Calculated properties

## monoclinic zirconia (space group P2_1/c, no. 14), Rh_{Zr} defect, charge -2, spin 1/2, about C1 symmetry, nucleus: Zr with 7 O at 1.98 to 2.27 Å, 3.26 Å from the atom with the most spin
HSE06 results
remark: hardly checked against measurements for such a metal; this charge is never the stable one; the isotropic part is numerically unsure by about 3 MHz; the isotropic part lacks core polarization
zirconium-91 principal hyperfine coupling (smallest in magnitude): 1.73 MHz
⁹¹Zr hyperfine interaction tensor eigenvalue of second-largest magnitude: 1.92 MHz
largest-magnitude principal value of the ⁹¹Zr hyperfine tensor: 2.78 MHz